a free-standing (100) film of 6 cation layers cut from cubic (Fm-3m) ZrO2 (bare, held to its symmetry) was studied in r2SCAN+rVV10 (remark: not checked against measurements; keeps its phase only while its symmetry is held), where its surface stress fxx (x along the 5.08 Å cell edge, tensile > 0) equals -6.76 N/m, its surface stress component perpendicular to the 5.08 Å axis (positive in tension) equals -1.17 N/m and its shear surface stress abs(f12) (axis 1 along the 5.08 Å lattice vector) equals 0.00 N/m.